First-principles data

We ran r2SCAN+rVV10 on tetragonal Mg2SrH6 [P4/mmm, No. 123] and found that its energy of formation is -0.42 eV/atom.